Crystal	System	Functional	Remark	Result
amorphous InGaZnO4 of low density (5.24 g/cm³)	O atom (bonded to 2 In and 1 Ga; to 1 In, 1 Ga and 1 Zn without the defect; 3.77 Å from the defect) at interstitial H (charge +1; as a hydroxyl; nearest metals In at 2.6 Å, In at 2.7 Å, Ga at 3.0 Å, Ga at 3.1 Å and Zn at 3.1 Å)	r2SCAN meta-GGA	such values missed their lab check; a learned potential made the glass	quadrupole coupling C_Q of ¹⁷O -2.61 MHz; field-gradient asymmetry η 0.73
a-In-Zn-O (cation ratio In:Zn = 1:1)	O atom (bonded to 3 In and 1 Zn; 3.13 Å from the defect) (the lower in coupling of 2 such) at an O vacancy (charge 0; the missing O was bonded to 2 In and 3 Zn; nearest metals Zn at 1.7 Å, In at 2.0 Å, Zn at 2.2 Å, Zn at 2.6 Å and In at 2.6 Å)	HSE06 on r2SCAN geometries	such values missed their lab check; a learned potential made the glass	quadrupole coupling C_Q of ¹⁷O -1.91 MHz
amorphous In-Ga oxide (In:Ga = 3:1)	O atom (bonded to 1 In and 2 Ga; 2.64 Å from the defect) at interstitial H (charge +1; as a hydroxyl; nearest metals In at 2.4 Å, Ga at 2.6 Å, In at 2.7 Å, In at 2.9 Å and Ga at 3.2 Å)	HSE06 on r2SCAN geometries	such values missed their lab check; a learned potential made the glass	quadrupole coupling C_Q of ¹⁷O 6.46 MHz
amorphous Ga-Zn oxide (Ga:Zn = 2:1)	O atom (bonded to 2 Ga and 1 Zn at 1.81 to 2.07 Å), defect-free, quenched sample 2	r2SCAN meta-GGA	such values missed their lab check; a learned potential made the glass	quadrupole coupling C_Q of ¹⁷O 5.35 MHz; field-gradient asymmetry η 0.34
a-In-Zn-O (cation ratio In:Zn = 1:3)	O atom (bonded to 2 In and 2 Zn; 3.47 Å from the defect) at an O vacancy (charge 0; the missing O was bonded to 2 In and 2 Zn; nearest metals Zn at 1.6 Å, Zn at 1.8 Å, In at 1.9 Å, In at 2.8 Å and Zn at 2.9 Å)	LAK on r2SCAN geometries	such values missed their lab check; a learned potential made the glass; the sign means little, as η is near 1	quadrupole coupling C_Q of ¹⁷O -1.87 MHz
In-Ga-Zn oxide (amorphous, 4:2:3 metal atomic ratio)	O atom (bonded to 1 In and 2 Ga; 2.84 Å from the defect) at an O vacancy holding one H (charge +1; as H on metal; the missing O was bonded to 2 In and 2 Zn; nearest metals In at 2.0 Å, Zn at 2.2 Å, In at 2.3 Å, Zn at 2.6 Å and In at 3.4 Å)	r2SCAN meta-GGA	such values missed their lab check; a learned potential made the glass	quadrupole coupling C_Q of ¹⁷O 5.86 MHz; field-gradient asymmetry η 0.60
amorphous Ga$_{2}$O$_{3}$	O atom (of a hydroxyl; neighbours Ga at 1.87 Å (which has 4 O), Ga at 1.95 Å (5 O); H at 1.002 Å; 1.0 Å from the defect) at interstitial H (charge +1; as a hydroxyl; nearest metals Ga at 2.4 Å, Ga at 2.4 Å, Ga at 2.7 Å, Ga at 2.7 Å and Ga at 2.7 Å)	HSE06 on r2SCAN geometries	such values missed their lab check; a learned potential made the glass; the sign means little, as η is near 1	quadrupole coupling C_Q of ¹⁷O 6.34 MHz; field-gradient asymmetry η 0.83
In-Ga-Zn oxide (amorphous, 4:1:1 metal atomic ratio)	O atom (bonded to 3 In and 1 Zn at 1.89 to 2.21 Å), quenched, defect-free, sample ID 3	r2SCAN with semicore states	such values missed their lab check; a learned potential made the glass; the sign means little, as η is near 1	quadrupole coupling C_Q of ¹⁷O -2.24 MHz
amorphous In-Zn oxide (In:Zn = 1:2)	O atom (bonded to 2 In and 2 Zn; 2.90 Å from the defect) at an O vacancy (charge 0; the missing O was bonded to 2 In and 2 Zn; nearest metals In at 2.0 Å, Zn at 2.0 Å, Zn at 2.1 Å, In at 2.4 Å and Zn at 3.4 Å)	HSE06 on r2SCAN geometries	such values missed their lab check; a learned potential made the glass; it may ionize in a larger cell	quadrupole coupling C_Q of ¹⁷O 3.66 MHz
In-Ga-Zn oxide (amorphous, 1:3:6 metal atomic ratio)	O atom (bonded to 1 In, 1 Ga and 1 Zn; 3.93 Å from the defect) at interstitial H (charge +1; as a hydroxyl; nearest metals Zn at 2.4 Å, Ga at 2.5 Å, Zn at 2.6 Å, Zn at 2.8 Å and Zn at 2.9 Å)	LAK on r2SCAN geometries	such values missed their lab check; a learned potential made the glass; the sign means little, as η is near 1	quadrupole coupling C_Q of ¹⁷O 4.56 MHz
In-Ga-Zn oxide (amorphous, 1:2:1 metal atomic ratio)	O atom (bonded to 2 Ga and 2 Zn; 3.03 Å from the defect) at an O vacancy (charge +2; the missing O was bonded to 1 In, 2 Ga and 1 Zn; nearest metals Ga at 2.4 Å, Zn at 2.5 Å, In at 2.5 Å, Ga at 2.8 Å and Ga at 3.6 Å)	LAK on r2SCAN geometries	such values missed their lab check; a learned potential made the glass	quadrupole coupling C_Q of ¹⁷O 2.34 MHz
In-Ga-Zn oxide (amorphous, 1:4:1 metal atomic ratio)	O atom (bonded to 1 In and 2 Ga; 3.94 Å from the defect) at an O vacancy (charge +2; the missing O was bonded to 2 In and 1 Ga; nearest metals Ga at 2.2 Å, In at 2.5 Å, In at 2.6 Å, Ga at 3.1 Å and In at 3.4 Å)	HSE06 on r2SCAN geometries	such values missed their lab check; a learned potential made the glass	quadrupole coupling C_Q of ¹⁷O 5.32 MHz